compound; space group; functional; result
intermetallic NiAl2Cu3; Pmmm, orthorhombic; LDA; formation energy -0.34 eV/atom
BaSi4O9; C2, monoclinic; MACE-MPA-0 (machine-learned potential); "Hill shear modulus 62.94 GPa; aggregate Young's modulus Y (VRH) 164.6 GPa; ν_VRH 0.307; aggregate compressional wave velocity VP 7.549 km s⁻¹; transverse acoustic velocity vT in polycrystalline form 3.981 km s⁻¹; Debye characteristic temperature from elastic data 582.8 K"
VTa2S2Se4; P3m1, trigonal; rev-vdW-DF2; V/N 21.0 A^3/atom
yttrium hafnium oxide Y3HfO; Pm-3m, cubic; PBEsol; ν_VRH 0.297